{"compound": "ZrPtS₄", "space_group": "P2/m, no. 10", "method": "PBE+D3(BJ)", "conduction-band effective mass [m_e]": 0.42}
{"compound": "O-form phosphoric anhydride", "method": "r²SCAN", "conduction-band effective mass [m_e]": 0.53}
{"compound": "P₄O₃S₃", "space_group": "C2, no. 5", "method": "PBE+D3", "conduction-band effective mass [m_e]": 0.67}
{"compound": "La₂LuTaO₇", "space_group": "Cmmm, no. 65", "method": "RPBE", "remark": "doubtful: the result may have an error that comes from the set-up or the analysis", "conduction-band effective mass [m_e]": 0.74}
{"compound": "K₂MgHfO₄", "space_group": "C2/m, no. 12", "system": "uniaxial [001] strain of +1%", "method": "PBE", "conduction-band effective mass [m_e]": 0.82}
{"compound": "AlInO₃", "space_group": "R3c, no. 161", "method": "PBE", "conduction-band effective mass [m_e]": 0.27}
{"compound": "B3N2P", "space_group": "Imm2", "system": "-1.6% uniaxial strain along [100]", "method": "LDA", "remark": "doubtful: the gap is so narrow that the bands may be inverted", "conduction-band effective mass [m_e]": 0.26}
{"compound": "Sr₃MgPtO₆", "space_group": "R3̄c, no. 167", "system": "uniaxial [11̄00] strain of -0.8%", "method": "PBE", "remark": "doubtful", "conduction-band effective mass [m_e]": 5.49}
{"compound": "BaCaTi2O6", "space_group": "Fm-3m", "method": "optB88-vdW", "conduction-band effective mass [m_e]": 0.56}
{"compound": "Al4P3As", "space_group": "R3m", "method": "r²SCAN", "conduction-band effective mass [m_e]": 0.33}
{"compound": "SnGeO₄", "space_group": "Pmn2₁, no. 31", "system": "-1% (010) biaxial strain", "method": "vdW-DF-cx", "conduction-band effective mass [m_e]": 0.20}
{"compound": "InGa3AlP5", "space_group": "R3m", "method": "r²SCAN", "remark": "doubtful", "conduction-band effective mass [m_e]": 0.33}
{"compound": "AlB₅N₆", "space_group": "Cm, no. 8", "method": "LDA", "conduction-band effective mass [m_e]": 0.57}
{"compound": "Cd₃HgZn₂Te₆", "space_group": "P3m1, no. 156", "system": "external pressure of 1.5 GPa", "method": "PBEsol", "remark": "doubtful: the gap is so narrow that the bands may be inverted", "conduction-band effective mass [m_e]": 0.04}
{"compound": "Li₂ZnTiH₈", "space_group": "P1̄, no. 2", "system": "uniaxial [001] strain of -3%", "method": "PBEsol", "remark": "doubtful", "conduction-band effective mass [m_e]": 1.61}
{"compound": "rutile zinc(II) fluoride", "space_group": "P4₂/mnm, no. 136", "method": "PBE", "conduction-band effective mass [m_e]": 0.43}
{"compound": "Mo₄SSe₇", "space_group": "Pm, no. 6", "system": "-3% (001) biaxial strain", "method": "r2SCAN+D3(BJ)", "remark": "doubtful", "conduction-band effective mass [m_e]": 0.48}
{"compound": "Pb₂HfSnO₆", "space_group": "P4mm, no. 99", "method": "LDA", "conduction-band effective mass [m_e]": 0.39}
{"compound": "HfZrCl₈", "space_group": "P1̄, no. 2", "system": "-2.4% (100) biaxial strain", "method": "PBE+D3(BJ)", "remark": "doubtful", "conduction-band effective mass [m_e]": 4.26}
{"compound": "Sn₂S₃Se", "space_group": "Pmc2₁, no. 26", "system": "uniaxial [010] strain of +2.4%", "method": "PBE+D3(BJ)", "conduction-band effective mass [m_e]": 0.34}
{"compound": "barium metatitanate", "space_group": "C222₁, no. 20", "system": "+1.6% (001) biaxial strain", "expt.": "unstrained BaTiO3 (phase not stated): electron mass 10 m_e (smallest effective mass, slightly oxygen-deficient)", "method": "PBE", "conduction-band effective mass [m_e]": 0.72}
{"compound": "MgZnO₂", "space_group": "P4̄m2, no. 115", "system": "-1.2% (001) biaxial strain", "method": "GLLB-SC", "conduction-band effective mass [m_e]": 0.35}
{"compound": "Li₂TaNbO₆", "space_group": "R3, no. 146", "system": "+2.25% (101̄0) biaxial strain", "method": "PBEsol", "remark": "doubtful", "conduction-band effective mass [m_e]": 2.38}
{"compound": "aluminum trihydride", "space_group": "R3̄c, no. 167", "system": "uniaxial [0001] strain of +2%", "method": "PBEsol", "conduction-band effective mass [m_e]": 0.31}